Simulation summary

When the (001) surface of Hf2Ir (space group I4/mmm) (20.8 Å film) is calculated with DFT (LDA), the average DOS within approximately ±0.2 eV of the Fermi level is 0.800 states/eV per atom. When a v(Ag)⁰ center (next to 10 Ag and 2 Ga) in Ag8Ga (space group No. 139) (supercell of 27 atoms) is calculated with DFT-HSE06, the average DOS within approximately ±0.4 eV of the Fermi level is 0.246 states/eV per atom. We ran PBEsol+D3(BJ) on the (1 1 0) In2Te surface (space group No. 12) (12.4 Å slab) and found that its average DOS within approximately ±0.2 eV of the Fermi level is 0.362 states/eV per atom. We ran optB88-vdW on Sc2ZrN3 (space group No. 164) and found that its average DOS within approximately ±0.2 eV of the Fermi level is 0.177 states/eV per atom. We ran DFT-r2SCAN on a N(O) center (next to 1 Ge and 2 Ti) in TiGeO4 (space group No. 47) (site fraction 1/24) and found that its calculated largest energy gap near the Fermi level is 1.362 eV and its calculated E_LUMO − E_HOMO is 1.362 eV. When Li2Sr2AsP (space group No. 26) is calculated with DFT-PBEsol, the orientationally averaged effective hole mass (harmonic average) is 0.335 m0, the modulus of rigidity (Hill average) is 31.07 GPa, the Hill-averaged Young's modulus is 75.30 GPa, the frequency of the highest optical mode at Γ in the computed cell is 373.3 1/cm, the mixing energy relative to LiSrAs and LiSrP in the Pnma structure is 3.053 meV atom⁻¹ and the Poisson's ratio (Hill) is 0.212. When a neutral P vacancy (site 2 of 3) in La2Rh3ZnP4 (space group P-4m2) (30-atom cell, from the pure elements) is calculated with DFT-HSE06 (remark: doubtful: it includes the strain energy of another functional's geometry), the ΔEf is 1.98 eV. When a neutral Ag vacancy (site 1 of 2) in MgAg6Al (space group P4/mmm) (32-atom cell, from the pure elements) is calculated with DFT-r2SCAN, the ΔEf is 0.82 eV.